First-principles data

CuAl2 [I4/mcm], Ti on Al's site by DFT (r2SCAN) => Bader charge on Ti 1.11 e, atomic magnetic moment of titanium 0.28 μ_B, trace of the relaxation volume tensor 0.7 Å^3, minimum Ti-Cu distance 2.66 angstrom, minimum Ti-Al distance 2.69 angstrom
bare Al(111) slab, Ti atom (bonded to 4 Cl, and to 4 Al of the surface) of intact adsorbed TiCl4, coverage = 0.91/nm2 by r2SCAN on r2SCAN+rVV10 geometries => atoms-in-molecules (AIM) charge on Ti in the ground state 1.50 e, q_Bader(Ti) with the core hole (hole charge included) 1.07 e, adsorbate's uptake of Bader electrons in response to core ionisation (overstates the charge transfer) 1.31
clean TiN(100), surface Ti atom (bonded to 5 N, and to O of the adsorbate; level with the adsorbate-free surface's top heavy atom; one of 2 alike) beside reacted EtCOOH (split into C3H5O2 (on Ti) and H (on Ti)), coverage = 0.86/nm2 by r2SCAN on r2SCAN+rVV10 geometries (remark: other products may be lower) => atoms-in-molecules (AIM) charge on Ti in the ground state 1.95 e, q_Bader(Ti) with the core hole (hole charge included) 1.57 e
bare C54-TiSi2(001), surface Ti atom (bonded to 8 Si, and to 2 F and W of the adsorbate; 0.2 Å above the adsorbate-free surface's top heavy atom) beside intact adsorbed WF6, coverage 0.64 per nm² by r2SCAN on r2SCAN+rVV10 geometries (remark: the thin slab distorts; the surface is metastable, as it has a lower form; at best metastable, as a reacted form is lower) => atoms-in-molecules (AIM) charge on Ti in the ground state 1.51 e, q_Bader(Ti) with the core hole (hole charge included) 1.12 e